Computed values

Q: What does SG4 give for the Hf-Fe-In compound Hf2FeIn in P4/mmm (remark: doubtful)?
A: The average electron speed at the Fermi level is 2.326 10⁵ m/s.

Q: What does DFT-PBEsol give for GaAl2C in P63/mmc?
A: The near-Fermi-level density of states (DOS, window half-width ≈ 0.2 eV) is 0.218 states/eV per atom, the Hill shear modulus is 54.38 GPa, the Hill-averaged Young's modulus is 140.2 GPa, the C11 is 256.5 GPa, the C12 is 67.39 GPa and the C13 is 32.36 GPa.